DFT results

r²SCAN gives an O atom (bonded to 3 In, 1 Ga and 1 Zn; 3.67 Å from the defect) at interstitial H (charge -1; as H on metal; nearest metals In at 1.8 Å, In at 2.2 Å, Zn at 2.8 Å, In at 3.2 Å and Ga at 3.4 Å) in amorphous multicomponent oxide with In, Ga and Zn cations in a mole ratio of 3:2:1 (remark: not checked against measurements; a learned potential made the glass; usually not the lowest form at this charge; without the cell's charged background, about 0.2 eV higher per unit of positive charge; with the core hole its sign may differ) an initial-state O 1s binding-energy shift (relative to its element's mean in the defect-free film) of 0.18 eV and an initial-state O 1s binding-energy shift (relative to the same atom without the defect) of -0.31 eV.

r²SCAN gives an O atom (bonded to 2 In and 1 Ga; 2.98 Å from the defect) at an O vacancy holding one H (charge +1; as H on metal; the missing O was bonded to 3 In and 1 Zn; nearest metals Zn at 1.9 Å, In at 2.1 Å, In at 2.2 Å, In at 2.8 Å and Zn at 3.0 Å) in amorphous multicomponent oxide with In, Ga and Zn cations in a mole ratio of 5:1:3 (remark: not checked against measurements; a learned potential made the glass; without the cell's charged background, about 0.2 eV higher per unit of positive charge; with the core hole its sign may differ) an initial-state O 1s binding-energy shift (relative to its element's mean in the defect-free film) of 0.20 eV and an initial-state O 1s binding-energy shift (relative to the same atom without the defect) of 0.09 eV.

r²SCAN gives an O atom (of a hydroxyl; neighbours Ga at 1.88 Å (which has 3 O), Ga at 1.90 Å (4 O); H at 1.013 Å; 1.01 Å from the defect) at an O vacancy holding two H (charge +2; as one H on metal and a hydroxyl; the missing O was bonded to 1 In and 2 Ga; nearest metals Ga at 1.8 Å, Ga at 1.9 Å, In at 2.5 Å, Ga at 3.2 Å and Ga at 3.6 Å) in amorphous oxide of In and Ga in the atomic ratio 1:5 (remark: not checked against measurements; a learned potential made the glass; without the cell's charged background, about 0.2 eV higher per unit of positive charge; with the core hole its sign may differ) an initial-state O 1s binding-energy shift (relative to its element's mean in the defect-free film) of 0.97 eV and an initial-state O 1s binding-energy shift (relative to the same atom without the defect) of 2.27 eV.

r²SCAN predicts that an O atom (bonded to 3 Ga; to 2 Ga and 1 Zn without the defect; 1.63 Å from the defect) at an O vacancy (charge +2; the missing O was bonded to 3 Ga; nearest metals Ga at 1.9 Å, Ga at 2.2 Å, Ga at 2.3 Å, Ga at 3.0 Å and Ga at 3.5 Å) in amorphous oxide of Ga and Zn in the atomic ratio 5:1 (remark: not checked against measurements; a learned potential made the glass; without the cell's charged background, about 0.2 eV higher per unit of positive charge; with the core hole its sign may differ) has an initial-state O 1s binding-energy shift (relative to its element's mean in the defect-free film) of 0.18 eV and an initial-state O 1s binding-energy shift (relative to the same atom without the defect) of 0.23 eV.

r²SCAN predicts that an O atom (bonded to 4 In; 2.78 Å from the defect) at two interstitial H from a split H2 (charge 0; as one H on metal and a hydroxyl; the metals nearest to either H are In at 1.9 Å, In at 2.0 Å, In at 2.5 Å, In at 2.6 Å and In at 2.7 Å) in amorphous multicomponent oxide with In, Ga and Zn cations in a mole ratio of 10:1:1 (remark: not checked against measurements; a learned potential made the glass; with the core hole its sign may differ) has an initial-state O 1s binding-energy shift (relative to its element's mean in the defect-free film) of 0.36 eV and an initial-state O 1s binding-energy shift (relative to the same atom without the defect) of -0.07 eV.

r²SCAN gives an O atom (bonded to 2 Ga and 1 Zn; 3.05 Å from the defect) at an O vacancy holding two H (charge +2; as one H on metal and a hydroxyl; the missing O was bonded to 1 In, 2 Ga and 1 Zn; nearest metals Ga at 1.8 Å, Ga at 2.3 Å, In at 2.4 Å, Zn at 2.8 Å and Ga at 3.4 Å) in amorphous multicomponent oxide with In, Ga and Zn cations in a mole ratio of 2:3:1 (remark: not checked against measurements; a learned potential made the glass; without the cell's charged background, about 0.2 eV higher per unit of positive charge; with the core hole its sign may differ) an initial-state O 1s binding-energy shift (relative to its element's mean in the defect-free film) of 0.06 eV and an initial-state O 1s binding-energy shift (relative to the same atom without the defect) of 0.24 eV.

r²SCAN gives an O atom (bonded to 3 In; to 4 In without the defect; 2.52 Å from the defect) at an O vacancy holding two H (charge 0; as two H on metals; the missing O was bonded to 3 In and 1 Ga; nearest metals Ga at 1.9 Å, In at 2.3 Å, In at 2.4 Å, In at 2.8 Å and Zn at 3.3 Å) in amorphous InGaZnO4 with a low mass density of 5.53 g cm⁻³ (remark: not checked against measurements; a learned potential made the glass; includes a lasting rearrangement of the glass; with the core hole its sign may differ) an initial-state O 1s binding-energy shift (relative to its element's mean in the defect-free film) of 0.03 eV and an initial-state O 1s binding-energy shift (relative to the same atom without the defect) of 0.19 eV.

r²SCAN gives an O atom (bonded to 2 In and 1 Zn; 3.04 Å from the defect) at an O vacancy holding two H (charge +2; as one H on metal and a hydroxyl; the missing O was bonded to 2 In and 2 Zn; nearest metals Zn at 2.2 Å, In at 2.2 Å, Zn at 2.3 Å, In at 2.6 Å and In at 2.9 Å) in amorphous oxide of In and Zn in the atomic ratio 2:1 (remark: not checked against measurements; a learned potential made the glass; includes a lasting rearrangement of the glass; without the cell's charged background, about 0.2 eV higher per unit of positive charge; with the core hole its sign may differ) an initial-state O 1s binding-energy shift (relative to its element's mean in the defect-free film) of -0.19 eV and an initial-state O 1s binding-energy shift (relative to the same atom without the defect) of 0.06 eV.

r²SCAN gives an O atom (bonded to 1 In, 1 Ga and 1 Zn; 3.08 Å from the defect) at interstitial H (charge -1; as a hydroxyl; nearest metals Zn at 2.4 Å, Zn at 2.4 Å, Zn at 2.4 Å, Ga at 2.6 Å and In at 2.7 Å) in amorphous multicomponent oxide with In, Ga and Zn cations in a mole ratio of 1:3:2 (remark: not checked against measurements; a learned potential made the glass; metals trap two of the electrons, and in HSE06 such forms are almost never as stable as charge +1; includes a lasting rearrangement of the glass; without the cell's charged background, about 0.2 eV higher per unit of positive charge; with the core hole its sign may differ) an initial-state O 1s binding-energy shift (relative to its element's mean in the defect-free film) of -0.50 eV and an initial-state O 1s binding-energy shift (relative to the same atom without the defect) of -0.09 eV.

r²SCAN predicts that an O atom (bonded to 3 Ga and 1 Zn; 3.14 Å from the defect) at an O vacancy holding one H (charge -1; as H on metal; the missing O was bonded to 3 Ga; nearest metals Ga at 1.2 Å, Ga at 1.8 Å, Ga at 2.8 Å, Ga at 2.9 Å and Zn at 3.5 Å) in amorphous oxide of Ga and Zn in the atomic ratio 2:1 (remark: not checked against measurements; a learned potential made the glass; metals trap two of the electrons; without the cell's charged background, about 0.2 eV higher per unit of positive charge; with the core hole its sign may differ) has an initial-state O 1s binding-energy shift (relative to its element's mean in the defect-free film) of 0.42 eV and an initial-state O 1s binding-energy shift (relative to the same atom without the defect) of -0.01 eV.

r²SCAN gives an O atom (neighbours Ga at 1.99 Å (which has 5 O), Zn at 2.03 Å (4 O), Zn at 2.03 Å (4 O), In at 2.22 Å (5 O); 2.44 Å from the defect) at an O vacancy holding one H (charge +1; as H on metal; the missing O was bonded to 3 In and 1 Zn; nearest metals In at 2.0 Å, In at 2.1 Å, Zn at 2.5 Å, In at 2.6 Å and Zn at 3.2 Å) in amorphous multicomponent oxide with In, Ga and Zn cations in a mole ratio of 2:1:3 (remark: not checked against measurements; a learned potential made the glass; without the cell's charged background, about 0.2 eV higher per unit of positive charge; with the core hole its sign may differ) an initial-state O 1s binding-energy shift (relative to its element's mean in the defect-free film) of 0.25 eV and an initial-state O 1s binding-energy shift (relative to the same atom without the defect) of 0.44 eV.

r²SCAN gives an O atom (bonded to 2 Ga and 1 Zn; 2.72 Å from the defect) at an O vacancy holding two H (charge 0; as two H on metals; the missing O was bonded to 2 Ga and 1 Zn; nearest metals Ga at 1.7 Å, Ga at 2.0 Å, Zn at 2.4 Å, Zn at 3.0 Å and Zn at 3.3 Å) in amorphous Ga-Zn oxide (Ga:Zn = 1:1) (remark: not checked against measurements; a learned potential made the glass; with the core hole its sign may differ) an initial-state O 1s binding-energy shift (relative to its element's mean in the defect-free film) of -0.81 eV and an initial-state O 1s binding-energy shift (relative to the same atom without the defect) of -0.13 eV.